Simulation summary

Within r²SCAN, LaMgNi2 [P6_3/mmc] is found to have a states at the Fermi level per eV per atom of its element (La 5d) of 0.64, a states at the Fermi level per eV per atom of its element (La 4f) of 0.052 and a states at the Fermi level per eV per atom of its element (Ni 3d) of 0.44.

Ag3ZrBr2Cl6 [C2/m] was studied in r2SCAN+rVV10, where its states at the Fermi level per eV per atom of its element (Ag 4d) equals 0.83, its states at the Fermi level per eV per atom of its element (Zr 4d) equals 0.14, its states at the Fermi level per eV per atom of its element (Br 4p) equals 1.22 and its states at the Fermi level per eV per atom of its element (Cl 3p) equals 0.23.

CaInGa6 [Pmm2] was studied in r²SCAN, where its states at the Fermi level per eV per atom of its element (Ca 3d) equals 0.29, its states at the Fermi level per eV per atom of its element (In 5s) equals 0.11, its states at the Fermi level per eV per atom of its element (In 5p) equals 0.23, its states at the Fermi level per eV per atom of its element (Ga 4s) equals 0.057 and its states at the Fermi level per eV per atom of its element (Ga 4p) equals 0.21.

MnIrBr6 [P-31m] was studied in r2SCAN+U+rVV10, where its states at the Fermi level per eV per atom of its element (Mn 3d) equals 0.28, its states at the Fermi level per eV per atom of its element (Ir 5d) equals 1.56 and its states at the Fermi level per eV per atom of its element (Br 4p) equals 0.38.